First-principles data

A defect pair of a S substitutional on N and a vacant Ga site in gallium nitride (GaN) (charge 0, spin 1, about C1 symmetry, nucleus: Ga with 4 N at 1.93 to 1.97 Å, 1.93 Å from the atom with the most spin) was studied in PBEsol on HSE06 geometries (remark: the isotropic part lacks core polarization), where its isotropic ⁶⁹Ga hyperfine coupling a equals -38.7 MHz and its axial ⁶⁹Ga hyperfine coupling b (A∥ = a + 2b) equals 0.67 MHz.